Computed values

When oxygen vacancies in wurtzite BeO (defect charge of +2) is calculated with r2SCAN (remark: a lower structure may have been missed; this charge state may not be the stable one), the distance from the vacant site to Be (the 3 nearest Be) is 2.05 Å and the distance from the vacant site to Be (the 4th nearest Be) is 2.24 Å.